First-principles data

Compound	System	Functional	Remark	Result
reaction Ru(CH2C(CH)CH2)(cymene)* → Ru(cymene)* + CH2C(CH)CH2* on Ru(0001)	cymene: p-cymene	rev-vdW-DF2	this method missed its lab check	activation barrier from the adsorbed reactant 0.38 eV
reaction RhCp(CO)2* → RhCp(CO)* + CO* on Rh(111) precovered with 1.9 (Cp) per nm²	1.57 nm² cell	r2SCAN+rVV10//rev-vdW-DF2	the same calculation in rev-vdW-DF2 missed its lab check on clean surfaces' barriers; the slab's lower magnetic state isn't used	activation barrier from the adsorbed reactant 0.08 eV; energy of the transition state relative to the gas-phase reactant -3.58 eV; energy of the transition state less that on the clean surface, both relative to the gas 0.03 eV
CH2CCHCCH2(ads) → CH2CCHCCH(ads) + H(ads) on RhAl(110) with mixed Al/Rh termination	-	r2SCAN+rVV10//rev-vdW-DF2	the same calculation in rev-vdW-DF2 missed its lab check; the barrier may be far too high, as the path may not begin at the reactant's lowest pose	activation barrier from the adsorbed reactant 0.78 eV
breaking of the H–Si bond of surface-bound SiH, giving H* and Si*, on Mo(110) predosed to 14.3 Si per nm²	1.12 nm² cell	optB88-vdW//rev-vdW-DF2	the same calculation in rev-vdW-DF2 missed its lab check on clean surfaces' barriers; the surface itself rearranges	activation barrier from the adsorbed reactant 0.26 eV; energy of the transition state less that on the clean surface, both relative to the gas 1.32 eV
reaction CHC* → CH* + C* on Si-terminated C54-TiSi2(111)	-	rev-vdW-DF2	this method missed its lab check; the surface itself rearranges	activation barrier from the adsorbed reactant 0.85 eV
the reaction Ti(N(CH3)2)Cl* → Ti(N(CH3)2)* + Cl* on Al-terminated Al3Ti(110)	-	rev-vdW-DF2	this method missed its lab check; the program warned about an electronic state; the top lies below the separated reactants or products	activation barrier from the adsorbed reactant 0.92 eV
dissociation of Mo(HF)NF3* into MoNF3* and HF* on Mo/N-terminated β-Mo2N(001)	-	rev-vdW-DF2	this method missed its lab check	activation barrier from the adsorbed reactant 0.23 eV
the reaction CCHCH2CCCH2CHC* → CCHCH2CCCHCHC* + H* on Ir(211)	-	optB88-vdW//rev-vdW-DF2	the same calculation in rev-vdW-DF2 missed its lab check	activation barrier from the adsorbed reactant 0.55 eV
C2H5(ads) → CH3(ads) + CH2(ads) on mixed-terminated (Hf/N) HfN(100)	-	RPBE//rev-vdW-DF2	the program warned about an electronic state	activation barrier from the adsorbed reactant 1.97 eV
SiHCl3* → SiCl3* + H* on Ru/Si-terminated RuSi(110) with the CsCl structure	-	rev-vdW-DF2	this method missed its lab check; the path may rise further; it probably has a faster way to split; only an estimate, as no saddle converged	activation barrier from the adsorbed reactant 0.03 eV; energy of the transition state relative to the gas-phase reactant -0.36 eV
surface reaction CH3C(CH3)NC(CH3)(O)O_ads → CH3C(CH3)NC(CH3)O_ads + O_ads on single-crystal Cu(111)	-	r2SCAN+rVV10//rev-vdW-DF2	the same calculation in rev-vdW-DF2 missed its lab check	activation barrier from the adsorbed reactant 0.33 eV
the reaction OH* → H* + O* on Si-terminated Mo3Si(110)	-	RPBE//rev-vdW-DF2	-	activation barrier from the adsorbed reactant 1.25 eV
the reaction SiH2CH2CHCH2* → CH2CHCH2* + SiH2* on Si-terminated CoSi2(111)	-	RPBE//rev-vdW-DF2	-	activation barrier from the adsorbed reactant 0.22 eV
the reaction H2* → 2 H* on Co/Si-terminated CoSi(100)	-	rev-vdW-DF2	this method missed its lab check	activation barrier from the adsorbed reactant 0.43 eV; energy of the transition state relative to the gas-phase reactant -0.23 eV
CH3N(CH3)CH2CHN(C)CH3(ads) → CH3N(CH2)CH2CHN(C)CH3(ads) + H(ads) on CoAl(110) with mixed Al/Co termination	-	r2SCAN+rVV10//rev-vdW-DF2	the same calculation in rev-vdW-DF2 missed its lab check; the slab's lower magnetic state isn't used	activation barrier from the adsorbed reactant 0.53 eV
surface reaction Ta(CH3)Cl* → TaCl* + CH3* on the N termination of ε-phase TaN(10-11)	-	rev-vdW-DF2	this method missed its lab check	activation barrier from the adsorbed reactant 0.63 eV
H-elimination step cyclo[CH2CH2CH2CHCH]* → cyclo[CH2CH2CHCHCH]* + H* on an Ni(111) slab	-	r2SCAN+rVV10//rev-vdW-DF2	the same calculation in rev-vdW-DF2 missed its lab check	activation barrier from the adsorbed reactant 0.45 eV; energy of the transition state relative to the gas-phase reactant -0.89 eV
the reaction cyclo[CH(SiI3)CHCHCHCH]* → (Cp)* + SiI3* on Si-terminated tetragonal MoSi2(112)	-	rev-vdW-DF2	this method missed its lab check	activation barrier from the adsorbed reactant 1.18 eV; energy of the transition state relative to the gas-phase reactant -0.97 eV
CO2* dissociation to CO* + O* on the (110) face of the γ phase of TiAl, Al-terminated	-	optB88-vdW//rev-vdW-DF2	the same calculation in rev-vdW-DF2 missed its lab check	activation barrier from the adsorbed reactant 0.05 eV; energy of the transition state relative to the gas-phase reactant -1.23 eV